Formula & Case & Theory & Remark & Electronic energy of the second intermediate relative to the separated reactants (adduct) [kJ/mol] & Electronic energy of the second transition state relative to the separated reactants (2 H transfers) [kJ/mol] \\
\hline
Si-N bond scission by aqueous H3PO4 in Si(NHSiH3)(NH2)2-NH2 (a model cluster for Si3N4) & 3 extra explicit H2O, [etchant] = 1 M, associative pathway & ωB97M-V/SMD//B3LYP-D4 & this method missed its lab check & -103.9 & -96.2 \\